Simulation summary

WRuYO6 in Pna21 | r²SCAN | calculated energy band gap: 0.37 eV
Zn2AsN3 in Cmc21 | HSE | formation energy per atom: -0.02 eV/atom